First-principles data

When the initial uptake of tetrakis(dimethylamido)hafnium with no inhibitor on bare W(110) versus amorphous Si3N4 with 4.3 F and 4.3 NH per nm² (precursor supplied at 10 Pa) is calculated with transition-state theory on r²SCAN+rVV10 (no better than guessing on published processes) (remark: this method missed its lab check on sticking probabilities; first steps on ideal surfaces, not a film's selectivity; one patch of a glass that a learned potential made; the slab has a lower form; this approach missed its lab check on selectivity; uptake on W(110) may be too high), the log10 of the uptake rate on W(110) over that on fluorinated Si3N4 (150 °C) is 0.7, the log10 of the uptake rate on W(110) over that on fluorinated Si3N4 (250 °C) is 2.4 and the log10 of the uptake rate on W(110) over that on fluorinated Si3N4 (350 °C) is 3.6.